Simulation summary

Calculations on Sc$_{3}$InGa$_{2}$N$_{6}$ (C2, no. 5) with DFT (r2SCAN) (remark: doubtful: it includes the strain energy of another functional's geometry) yield an energy of mixing ΔE$_{mix}$ (reference states: ScInN$_{2}$ and ScGaN$_{2}$, both in space group C2) of 15.89 meV per atom.